DFT results

Calculations on α-MnMoO4-type CrVO$_{4}$ (P = 4.5 GPa) with DFT (r2SCAN) yield a first-shell Cr bond distance (max.) of 2.038 Å and a volumetric strain of -2.527 %.

With DFT (r2SCAN), we obtain for WCrNi in Imma (under biaxial strain of +2% in the (010) plane) a first-shell Cr bond distance (max.) of 2.397 Å and a relative change in the (010) interplanar spacing of -2.086 %.

With DFT (r2SCAN), we obtain for VCrB2 in Amm2 (+2.25% biaxial strain in the (001) plane) a first-shell Cr bond distance (max.) of 2.275 Å and a relative change in the (001) interplanar spacing of -0.944 %.

With DFT (r2SCAN), we obtain for MoCrSb$_{4}$ in Cm (under biaxial strain of -1.2% in the (001) plane) a first-shell Cr bond distance (max.) of 3.072 Å and a relative change in the (001) interplanar spacing of 0.782 %.

Calculations on WCrNi6 in Pmm2 (-2% uniaxial strain along [010]) with DFT (PBEsol) yield a first-shell Cr bond distance (max.) of 2.511 Å and a ⟨ε$_{⊥}$⟩ of 0.521 %.

Calculations on Cr$_{3}$Au$_{5}$ in Cmmm (under biaxial strain of -3% in the (001) plane) with DFT (PBEsol) (remark: not the ground state) yield a first-shell Cr bond distance (max.) of 3.168 Å and a relative change in the (001) interplanar spacing of 3.671 %.

Calculations on NbMoCr3C2 in Cm (+1% uniaxial strain along [001]) with DFT (r2SCAN) yield a first-shell Cr bond distance (max.) of 2.348 Å and a ⟨ε$_{⊥}$⟩ of -0.326 %.